Calculated properties

| crystal | symmetry | case | functional | total magnetic moment per cell [Bohr magnetons] | largest local spin magnetic moment μ_spin [Bohr magnetons] |
|---|---|---|---|---|---|
| Al₂InB₃N₆ | Cm | neutral B self-interstitial, 36-atom cell | r2SCAN | 1 | 0.166 |